DFT results

Task: estimate the rev-vdW-DF2 result for the reaction Pt(CH3)2(Cp)* → Pt(CH3)(Cp)* + CH3* on Si-terminated PtSi(011) (axes b < a < c) (remark: the barrier may be far too high, as the path may not begin at the reactant's lowest pose).
Answer: breaking Pt-C bond distance at the TS 2.32 Å, imaginary frequency of the transition state (magnitude, rigid slab) 121 cm^-1, q_ads(TS), net Bader charge -1.02 e and ZPVE correction to the forward barrier height -0.04 eV